| Formula | Symmetry | Method | Remark | Energy of formation [eV per atom] |
|---|---|---|---|---|
| Ru5Co2Ni5 | C2/m | DFT (PBEsol) | - | 0.11 |
| La₃Rh₂ZnGa₂ | Imm2 | PET-OMat-S (machine-learned potential) | - | -0.62 |
| BaPtIrSi₂ | I4̄m2 | DFT (PBEsol) | - | -0.80 |
| tetragonal MnRh₂Sb | - | hybrid DFT (HSE06) | - | -0.71 |
| Al₃In₂N₂Sb₃ | Cm | DFT (r2SCAN) | - | -0.26 |
| Ti3ReSe8 | P-3m1 | BEEF-vdW | doubtful: it includes the strain energy of another functional's geometry | -0.79 |
| BaAg₂GeS₃Se | P2₁ | hybrid DFT (HSE06) | - | -0.89 |
| NbPt₃ | I4/mmm | DFT (r2SCAN) | - | -0.71 |
| ordered ScP₀.₅As₀.₅ | R3̄m | OFR2 | - | -1.56 |
| Pb3Nb2SnO9 | P-3m1 | MACE-MPA-0 (machine-learned potential) | - | -1.86 |
| Pt₅InGe | P4/mmm | MACE-MPA-0 (machine-learned potential) | - | -0.40 |
| Al₃HfRh₈ | P3m1 | DFT (PBEsol) | - | -0.31 |